Be diffusion in Rh (bulk) by RPBE (remark: the same calculation in r2SCAN missed its lab check) => substitutional Be energy relative to the most stable Be site there 0.00 eV, excess energy of the Be_Rh–V_Rh defect complex over the most favorable Be state there 1.68 eV, energy of the Be interstitial/interstitialcy relative to the lowest-energy Be configuration there 1.21 eV
Be diffusion along the coincident-site Rh(111)/Al₂O₃(0001) heterointerface (Al-terminated α-Al₂O₃), 3:1 coincidence cell, rotation angle 30°, Al₂O₃ strained by -2.2% and -2.2% by DFT (r2SCAN) (remark: this method missed its lab check; an idealized interface; the cell's two interfaces act on each other across the thin layer) => substitutional Be energy relative to the most stable Be site there 1.30 eV, energy of the Be interstitial/interstitialcy relative to the lowest-energy Be configuration there 0.00 eV